DFT results

At the HSE06 on r2SCAN geometries level, an O atom (bonded to 2 In and 2 Zn; 2.51 Å from the defect) at an O vacancy holding two H (charge +2; as one H on metal and a hydroxyl; the missing O was bonded to 1 In and 3 Zn; nearest metals Zn at 1.9 Å, In at 1.9 Å, Zn at 2.0 Å, Zn at 3.1 Å and Zn at 3.2 Å) in amorphous InGaZnO4 with a low mass density of 4.75 g cm⁻³ (remark: such values missed their lab check; a learned potential made the glass) shows a ¹⁷O quadrupolar coupling constant C_Q of -2.16 MHz.